| compound | space group | method | net moment [μB/atom] |
|---|---|---|---|
| MnGeTeO6 | P-31c, #163 | r²SCAN+U+rVV10 | 0.00 |